Calculated properties

Formula	System	Functional	Remark	Result
splitting of surface-bound PF into adsorbed fluorine and phosphorus atoms on Rh(111)	-	rev-vdW-DF2	this method missed its lab check	activation energy from the adsorbed reactant 0.99 eV
dissociation of adsorbed Si₂Cl₆ into adsorbed SiCl₂SiCl₃ and Cl on the Co-covered, Si-terminated CoSi₂(111) surface (2.7 Co nm⁻²)	in-plane cell area 1.12 nm²	optB88-vdW//rev-vdW-DF2	the same calculation in rev-vdW-DF2 missed its lab check on clean surfaces' barriers; DFT didn't follow the whole path; the saddle is mainly another motion than the bond's breaking	activation energy from the adsorbed reactant 0.05 eV; ETS − E(gas-phase reactant) -1.09 eV
bond-breaking step NH₃* → NH₂* + H* on oxygen-precovered ruthenium (101̄5), 8.9 O nm⁻²	in-plane cell area 1.35 nm²	rev-vdW-DF2	this method missed its lab check on clean surfaces' barriers; the layer rearranges into a higher form than its reference, and a lower one may exist; the barrier may be too high, as the path starts above the reactants' lowest state; the search may have missed a lower arrangement of the layer	activation energy from the adsorbed reactant 1.72 eV; reverse activation energy relative to the separately adsorbed products 1.07 eV
loss of one H atom from adsorbed SiHCH3 to the Co/Si-terminated CoSi(100) surface, leaving SiCH3* and H*	-	RPBE//rev-vdW-DF2	the top lies below the separated reactants or products	activation energy from the adsorbed reactant 0.19 eV
N₂_ad → 2 N_ad on Mo(111)	-	RPBE//rev-vdW-DF2	-	activation energy from the adsorbed reactant 0.18 eV; ETS − E(gas-phase reactant) -0.25 eV
reaction chain-C6* → CCCC* + C2* on Si-terminated MnP-type RhSi(011) (axes b < a < c)	chain-C6: a chain of bare carbon atoms	RPBE//rev-vdW-DF2	-	activation energy from the adsorbed reactant 1.99 eV
the reaction CHCHO* → C2H2* + O* on W(110)	-	rev-vdW-DF2	this method missed its lab check	activation energy from the adsorbed reactant 0.20 eV
reaction Al(acac)* → Al* + acac* on Al/Rh-terminated RhAl(110)	acac: acetylacetonate	optB88-vdW//rev-vdW-DF2	the same calculation in rev-vdW-DF2 missed its lab check; the saddle has no imaginary mode on a rigid slab; the barrier may be too low, as DFT didn't follow the whole path; DFT didn't follow the whole path	activation energy from the adsorbed reactant 2.27 eV
splitting of adsorbed MoCl₅ into adsorbed MoCl₄ and one chlorine adatom on the silicon-terminated (101̄1) plane of hexagonal MoSi₂	-	optB88-vdW//rev-vdW-DF2	the same calculation in rev-vdW-DF2 missed its lab check; the surface itself rearranges; it probably has a faster way to split	activation energy from the adsorbed reactant 0.26 eV; ETS − E(gas-phase reactant) -2.74 eV
the reaction CHNH2* → CNH2* + H* on Al/Ir-terminated IrAl(110)	-	rev-vdW-DF2	this method missed its lab check	activation energy from the adsorbed reactant 0.92 eV
H atom transfer from adsorbed CHOH to the Si-terminated C54-TiSi₂(111) surface, leaving COH*	-	rev-vdW-DF2	this method missed its lab check	activation energy from the adsorbed reactant 0.72 eV
PF₂(a) → PF(a) + F(a) on the Al-terminated (100) face of RuAl	-	optB88-vdW//rev-vdW-DF2	the same calculation in rev-vdW-DF2 missed its lab check; further bonds break past the saddle	activation energy from the adsorbed reactant 0.16 eV
fragmentation of surface-bound Mo(NH₂)(CO) into surface-bound Mo(NH₂) and CO on the (001) face of beta-Mo₂N terminated by molybdenum and nitrogen	-	RPBE//rev-vdW-DF2	-	activation energy from the adsorbed reactant 0.57 eV
dissociation of adsorbed N₂H₄ into 2 adsorbed NH₂ on Ir(111)	-	rev-vdW-DF2	this method missed its lab check	activation energy from the adsorbed reactant 0.23 eV; ETS − E(gas-phase reactant) -1.50 eV
CN(ads) → C(ads) + N(ads) over Si-terminated TaSi₂ (101̄2)	-	r2SCAN+rVV10//rev-vdW-DF2	the same calculation in rev-vdW-DF2 missed its lab check; the surface itself rearranges	activation energy from the adsorbed reactant 1.02 eV
the reaction SiCl2F2* → SiClF2* + Cl* on Si-terminated PtSi(011) (axes b < a < c)	-	RPBE//rev-vdW-DF2	the reactant is unbound in this method, so this means little	activation energy from the adsorbed reactant 0.69 eV